We ran r²SCAN+rVV10 on a Pca2_1-phase Hf0.5Zr0.5O2(001) slab between two HfN(001) contacts held at the same potential (8 cation planes thick, ordered alloy, rock-salt HfN strained to fit the film, abrupt single-domain model, polarization counted from cubic fluorite, at the interface that the polarization points toward) (remark: not checked against measurements; the film became distorted at an interface) and found that its areal density of contacts from the film's O to the electrode's Hf is 7.6 per nm², its shortest length of contacts from the film's O to the electrode's Hf is 2.08 Å, its mean length of contacts from the film's O to the electrode's Hf is 2.10 Å, its areal density of contacts from the film's Zr to the electrode's N is 3.8 per nm², its shortest length of contacts from the film's Zr to the electrode's N is 2.39 Å and its mean length of contacts from the film's Zr to the electrode's N is 2.53 Å.